At the r²SCAN with HSE06 band edges level, N on O's site in IrP3O9 in P-1 (site 2i at 0.48 0.17 0.23) (remark: further charges may be stable) shows an emission width at 300 K (electron capture at charge 0) of 0.65 eV.